According to transition-state theory on rev-vdW-DF2//r²SCAN+rVV10, the reaction SiCl4 → SiCl3* + Cl* on unpassivated, adsorbate-free p(2x2) Si0.5Ge0.5(100) with buckled surface dimers (supercell area 1.22 nm², p_gas = 10 Pa) (remark: this method missed its lab check on sticking probabilities; a lower path may exist; one random arrangement of the alloy; the product may have a lower form; the saddle covers only part of the step) has a log10(r_net / s⁻¹) per site at 250 °C, competing reactions neglected of -0.1, a log10(r_net / s⁻¹) per site at 350 °C, competing reactions neglected of 0.0 and a log10(r_net / s⁻¹) per site at 450 °C, competing reactions neglected of -0.4. According to transition-state theory on rev-vdW-DF2//r²SCAN+rVV10, the reaction [C6H6N]* + HfCl4 → Cl* + [C6H6N]HfCl3 at a full inhibitor layer of aniline (bound by aniline + OH* → C6H6N* + H2O; 4.2 per nm²), less one molecule per cell, on amorphous HfO2 with 6.7 OH per 100 Å² of surface (supercell area 1.19 nm², p_gas = 10 Pa) (remark: not checked against measurements; from a constrained structure, not a true saddle; one patch of a glass that a learned potential made; the products lie above the transition state; with estimated vibrations) has a log10(r_net / s⁻¹) per site at 150 °C, competing reactions neglected of -1.7, a log10(r_net / s⁻¹) per site at 250 °C, competing reactions neglected of -1.6 and a log10(r_net / s⁻¹) per site at 350 °C, competing reactions neglected of -1.5. At the transition-state theory on optB88-vdW//r²SCAN+rVV10 level, the reaction O-H* + Ru(tmm)(CO)3 → O-Ru(CO)3(tmm·H)* (Ru(tmm)(CO)3 = tricarbonyl(trimethylenemethane)ruthenium) at a full inhibitor layer of 3-hexyne (bound by hexyne + H* → C6H11*; 2.7 per nm²), less one molecule per cell, on amorphous WO3 surface bearing 4.1 OH groups per square nanometer, a model of the native oxide on W metal (supercell area 1.46 nm², p_gas = 10 Pa) (remark: not checked against measurements; one patch of a glass that a learned potential made; the product can fall back, so it assumes a further step that takes 1 s; with estimated vibrations) shows a log10(r_net / s⁻¹) per site at 150 °C, competing reactions neglected of -11.3, a log10(r_net / s⁻¹) per site at 250 °C, competing reactions neglected of -11.8 and a log10(r_net / s⁻¹) per site at 350 °C, competing reactions neglected of -12.2. According to transition-state theory on ωB97M-V//r²SCAN+rVV10, the reaction N-H* + Ni(dmap)2 → N-Ni(dmap)* + Hdmap (Ni(dmap)2 = bis(1-dimethylamino-2-propoxo)nickel) on amorphous Si3N4 surface with 4.3 NH2 nm⁻² and 4.3 NH nm⁻² (supercell area 2.33 nm², p_gas = 10 Pa) (remark: r2SCAN+rVV10 missed its lab check on sticking probabilities; a lower, reacted state exists; a structure isn't fully relaxed; an upper limit; its edge-sharing tetrahedra may be unusually reactive; its electronic state is in doubt; one patch of a glass that a learned potential made; the slab has a lower form) has a log10(r_net / s⁻¹) per site at 150 °C, competing reactions neglected of -1.6, a log10(r_net / s⁻¹) per site at 250 °C, competing reactions neglected of -0.3, a log10(r_net / s⁻¹) per site at 350 °C, competing reactions neglected of 0.1 and a log10(r_net / s⁻¹) per site at 450 °C, competing reactions neglected of 0.1. According to transition-state theory on rev-vdW-DF2//r²SCAN+rVV10, the reaction MoF6 → MoF4* + F* + F* at a full inhibitor layer of pyridine (bound by pyridine → C5H4N* + ½ H2; 4.6 per nm²), less one molecule per cell, on clean Mo(110) surface (supercell area 1.54 nm², p_gas = 10 Pa) (remark: not checked against measurements; an unconfirmed saddle; the inhibitors move aside, over an unknown barrier; the product can fall back, so it assumes a further step that takes 1 s; with estimated vibrations) has a log10(r_net / s⁻¹) per site at 250 °C, competing reactions neglected of 4.2, a log10(r_net / s⁻¹) per site at 400 °C, competing reactions neglected of 4.1 and a log10(r_net / s⁻¹) per site at 550 °C, competing reactions neglected of 4.0. At the transition-state theory on optB88-vdW//r²SCAN+rVV10 level, the reaction O-H* + MoO2(acac)2 → O-MoO2(acac)* + Hacac (MoO2(acac)2 = bis(acetylacetonato)dioxomolybdenum) at a full inhibitor layer of bis(dimethylamino)dimethylsilane (bound by SiMe2(NMe2)2 + H* → SiC4H12N* + C2H7N; 1.8 per nm²) on amorphous Al2O3 with 7.2 OH per 100 Å² of surface (supercell area 1.11 nm², p_gas = 10 Pa) (remark: not checked against measurements; a higher saddle may lie on the way; an unconfirmed saddle; crowded by its periodic images; one patch of a glass that a learned potential made; the slab has a lower form; with estimated vibrations) shows a log10(r_net / s⁻¹) per site at 150 °C, competing reactions neglected of -2.9, a log10(r_net / s⁻¹) per site at 250 °C, competing reactions neglected of -3.2 and a log10(r_net / s⁻¹) per site at 350 °C, competing reactions neglected of -3.4. According to transition-state theory on r²SCAN+rVV10, the reaction C5H13O2Si* + H2O → C5H14O3Si + H* at a full inhibitor layer of trimethoxy(propyl)silane (bound by Si(nPr)(OMe)3 → SiC5H13O2* + CH3O*; 1.7 per nm²) on bare TiN(100) (1.78 nm² cell, gas at 10 Pa) (remark: this method missed its lab check on layers' densities and losses; its electronic state is in doubt; other bonds change too) has a log10(r_net / s⁻¹) per site at 150 °C, competing reactions neglected of -10.6, a log10(r_net / s⁻¹) per site at 250 °C, competing reactions neglected of -8.4, a log10(r_net / s⁻¹) per site at 350 °C, competing reactions neglected of -6.9 and a log10(r_net / s⁻¹) per site at 450 °C, competing reactions neglected of -5.8. According to transition-state theory on rev-vdW-DF2//r²SCAN+rVV10, the reaction [C5H14NSi]* + Cu(hfac)2 → hfac* + [C5H14NSi]Cu(hfac)* (Cu(hfac)2 = bis(hexafluoroacetylacetonato)copper) at a full inhibitor layer of (dimethylamino)trimethylsilane (bound by SiMe3(NMe2) → SiC5H14N* + ½ H2; 1.9 per nm²) on clean Ru(0001) surface (supercell area 1.57 nm², p_gas = 10 Pa) (remark: not checked against measurements; from a constrained structure, not a true saddle; the adsorbed precursor is ionized, so this holds only at about one per cell; the product can fall back, so it assumes a further step that takes 1 s; with estimated vibrations) has a log10(r_net / s⁻¹) per site at 150 °C, competing reactions neglected of -1.3, a log10(r_net / s⁻¹) per site at 250 °C, competing reactions neglected of -3.4 and a log10(r_net / s⁻¹) per site at 350 °C, competing reactions neglected of -5.7. At the transition-state theory on rev-vdW-DF2//r²SCAN+rVV10 level, the reaction O-[C3H9Si]* + TiBr4 → O-TiBr3* + [C3H9Si]Br at a full inhibitor layer of (dimethylamino)trimethylsilane (bound by SiMe3(NMe2) + H* → SiC3H9* + C2H7N; 2.8 per nm²) on amorphous SiO2 with 4.1 OH per 100 Å² of surface (supercell area 1.45 nm², p_gas = 10 Pa) (remark: not checked against measurements; one patch of a glass that a learned potential made; the slab has a lower form; with estimated vibrations) shows a log10(r_net / s⁻¹) per site at 250 °C, competing reactions neglected of -17.2, a log10(r_net / s⁻¹) per site at 400 °C, competing reactions neglected of -13.6 and a log10(r_net / s⁻¹) per site at 550 °C, competing reactions neglected of -11.2. According to transition-state theory on rev-vdW-DF2//r²SCAN+rVV10, the reaction MoO2Cl2 → MoO2Cl* + Cl* at a full inhibitor layer of pyridine (bound by pyridine → C5H4N* + ½ H2; 4.2 per nm²) on bare Pt(111) (1.67 nm² cell, gas at 10 Pa) (remark: not checked against measurements; from a constrained structure, not a true saddle; the adsorbed precursor is ionized, so this holds only at about one per cell; the inhibitors move aside, over an unknown barrier; the product can fall back, so it assumes a further step that takes 1 s; the top may be a constrained point on the way into the layer; with estimated vibrations) has a log10(r_net / s⁻¹) per site at 250 °C, competing reactions neglected of -10.3, a log10(r_net / s⁻¹) per site at 400 °C, competing reactions neglected of -10.9 and a log10(r_net / s⁻¹) per site at 550 °C, competing reactions neglected of -11.2. According to transition-state theory on optB88-vdW//r²SCAN+rVV10, the reaction MoCl5 → MoCl4* + Cl* at a full inhibitor layer of phenylphosphonic acid (bound by PhPO3H2 → PC6H6O3* + ½ H2; 2.0 per nm²) on clean W(110) surface (supercell area 1.48 nm², p_gas = 10 Pa) (remark: not checked against measurements; from a constrained structure, not a true saddle; the adsorbed precursor is ionized, so this holds only at about one per cell; with estimated vibrations) has a log10(r_net / s⁻¹) per site at 250 °C, competing reactions neglected of -16.8, a log10(r_net / s⁻¹) per site at 400 °C, competing reactions neglected of -10.5 and a log10(r_net / s⁻¹) per site at 550 °C, competing reactions neglected of -6.5. At the transition-state theory on r²SCAN+rVV10 level, the reaction O-H* + Mo(PhEt)2 → O-Mo(PhEt)(PhEt·H)* (Mo(PhEt)2 = bis(ethylbenzene)molybdenum) on 4H-SiC(0001) with each outermost Si atom capped by a single OH (supercell area 0.98 nm², p_gas = 10 Pa) (remark: this method missed its lab check on sticking probabilities; a lower path may exist; an electron probably moves on adsorption; crowded by its periodic images; on the hexagonally stacked one of this polytype's two terraces; the path runs on past a lower product; the product can fall back, so it assumes a further step that takes 1 s; with estimated vibrations) shows a log10(r_net / s⁻¹) per site at 150 °C, competing reactions neglected of -29.5, a log10(r_net / s⁻¹) per site at 250 °C, competing reactions neglected of -26.5, a log10(r_net / s⁻¹) per site at 350 °C, competing reactions neglected of -24.5 and a log10(r_net / s⁻¹) per site at 450 °C, competing reactions neglected of -23.0. According to transition-state theory on r²SCAN+rVV10, the reaction Ru(tmm)(CO)3 → Ru(CO)3* + tmm* (Ru(tmm)(CO)3 = tricarbonyl(trimethylenemethane)ruthenium) at a full inhibitor layer of 2,2,6,6-tetramethyl-3,5-heptanedione (enol) (bound by Hthd → C11H19O2* + ½ H2; 1.3 per nm²) on clean Cu(111) surface (supercell area 1.48 nm², p_gas = 10 Pa) (remark: not checked against measurements; a higher saddle may lie on the way; from a constrained structure, not a true saddle; the inhibitors move aside, over an unknown barrier; the product can fall back, so it assumes a further step that takes 1 s; the top may be a constrained point on the way into the layer; with estimated vibrations) has a log10(r_net / s⁻¹) per site at 150 °C, competing reactions neglected of 1.9, a log10(r_net / s⁻¹) per site at 250 °C, competing reactions neglected of -0.1 and a log10(r_net / s⁻¹) per site at 350 °C, competing reactions neglected of -2.1. At the transition-state theory on rev-vdW-DF2//r²SCAN+rVV10 level, the reaction Hf(NMe2)4 → C8H23HfN4* + H* (by C-H scission; Hf(NMe2)4 = tetrakis(dimethylamido)hafnium) at a full inhibitor layer of butanethiol (bound by BuSH + OH* → C4H9S* + H2O; 3.8 per nm²) on disordered RuO2 layer on Ru(0001), with 3.8 OH per nm² (a model of ruthenium's native oxide) (1.57 nm² cell, gas at 10 Pa) (remark: not checked against measurements; an unconfirmed saddle; its electronic state is in doubt; one patch of a glass that a learned potential made; the product can fall back, so it assumes a further step that takes 1 s; with estimated vibrations) shows a log10(r_net / s⁻¹) per site at 150 °C, competing reactions neglected of -23.7, a log10(r_net / s⁻¹) per site at 250 °C, competing reactions neglected of -22.7 and a log10(r_net / s⁻¹) per site at 350 °C, competing reactions neglected of -22.0. According to transition-state theory on optB88-vdW//r²SCAN+rVV10, the reaction MoCl5 → MoCl4* + Cl* at a full inhibitor layer of butylphosphonic acid (bound by BuPO3H2 → PC4H10O3* + H*; 2.8 per nm²) on native oxide of Co metal (wurtzite CoO(0001) model, 5.7 bridging OH groups per nm²) (supercell area 1.40 nm², p_gas = 10 Pa) (remark: not checked against measurements; a product has no bond to the surface, and might desorb; from a constrained structure, not a true saddle; other bonds change too; the product can fall back, so it assumes a further step that takes 1 s; this method nearly closes the oxide's gap; with estimated vibrations) has a log10(r_net / s⁻¹) per site at 250 °C, competing reactions neglected of 0.5, a log10(r_net / s⁻¹) per site at 400 °C, competing reactions neglected of 0.7 and a log10(r_net / s⁻¹) per site at 550 °C, competing reactions neglected of -0.8. According to transition-state theory on HSE06-D3(BJ)//r²SCAN+rVV10, the reaction Co(C5H5)* + H2 → CoH(C5H5)* + H* (with that H on an atom that held the fragment) on Cu2O(100) with 5.6 bridging OH per nm² (a model of copper's native oxide), carrying the product of O-H* + CoCp2 → O-Co(C5H5)* + CpH (supercell area 1.43 nm², p_gas = 10 Pa) (remark: not checked against measurements; a bond of the adsorbed molecule is much longer than in the gas; a spin crossing wasn't calculated; the precursor's own reaction is doubtful; the product can fall back, so it assumes a further step that takes 1 s) has a log10(r_net / s⁻¹) per site at 150 °C, competing reactions neglected of -7.6, a log10(r_net / s⁻¹) per site at 250 °C, competing reactions neglected of -7.6, a log10(r_net / s⁻¹) per site at 350 °C, competing reactions neglected of -8.0 and a log10(r_net / s⁻¹) per site at 450 °C, competing reactions neglected of -8.4. According to transition-state theory on optB88-vdW//r²SCAN+rVV10, the reaction CoCp2 → C10H9Co* + H* (by C-H scission; CoCp2 = bis(cyclopentadienyl)cobalt) at a full inhibitor layer of acetic acid (bound by AcOH → C2H3O2* + ½ H2; 6.8 per nm²) on clean Co(0001) surface (supercell area 1.47 nm², p_gas = 10 Pa) (remark: not checked against measurements; an unconfirmed saddle; assumes that the H is carried off; its electronic state is in doubt; the inhibitors move aside, over an unknown barrier; with estimated vibrations) has a log10(r_net / s⁻¹) per site at 150 °C, competing reactions neglected of -27.2, a log10(r_net / s⁻¹) per site at 250 °C, competing reactions neglected of -22.3 and a log10(r_net / s⁻¹) per site at 350 °C, competing reactions neglected of -18.9. At the transition-state theory on HSE06-D3(BJ)//r²SCAN+rVV10 level, the reaction Si-H* + MoO2Cl2 → Si-(MoO2Cl2·H)* on H-capped silicon (100)-(2×1) surface, one H on each atom of the dimers (supercell area 1.18 nm², p_gas = 10 Pa) (remark: r2SCAN+rVV10 missed its lab check on sticking probabilities; a lower, reacted state exists; the product can fall back, so it assumes a further step that takes 1 s; with estimated vibrations) shows a log10(r_net / s⁻¹) per site at 150 °C, competing reactions neglected of -4.5, a log10(r_net / s⁻¹) per site at 250 °C, competing reactions neglected of -6.2, a log10(r_net / s⁻¹) per site at 350 °C, competing reactions neglected of -7.4 and a log10(r_net / s⁻¹) per site at 450 °C, competing reactions neglected of -8.2. At the transition-state theory on r²SCAN+rVV10 level, the reaction [C6H5N]H* + HfCl4 → [C6H5N]HfCl3* + HCl at a full inhibitor layer of aniline (bound by aniline → C6H6N* + ½ H2; 3.4 per nm²) on clean tungsten-terminated WC(0001) (supercell area 0.88 nm², p_gas = 10 Pa) (remark: not checked against measurements; from a constrained structure, not a true saddle; the layer has a lower form; the products lie above the transition state; with estimated vibrations) shows a log10(r_net / s⁻¹) per site at 150 °C, competing reactions neglected of -6.4, a log10(r_net / s⁻¹) per site at 250 °C, competing reactions neglected of -4.9 and a log10(r_net / s⁻¹) per site at 350 °C, competing reactions neglected of -4.0. According to transition-state theory on r²SCAN+rVV10, the reaction HfCl4 → HfCl3* + Cl* at a full inhibitor layer of butanethiol (bound by BuSH → C4H9S* + ½ H2; 5.7 per nm²), less one molecule per cell, on clean Ir(111) surface (supercell area 1.59 nm², p_gas = 10 Pa) (remark: not checked against measurements; the product can fall back, so it assumes a further step that takes 1 s; with estimated vibrations) has a log10(r_net / s⁻¹) per site at 150 °C, competing reactions neglected of -5.3, a log10(r_net / s⁻¹) per site at 250 °C, competing reactions neglected of -6.6 and a log10(r_net / s⁻¹) per site at 350 °C, competing reactions neglected of -7.6.